DFT results

tetragonal Ca4Hf3RuO12 (P4/mmm) / SevenNet-0 (machine-learned potential) / heat of formation: -2.88 eV atom⁻¹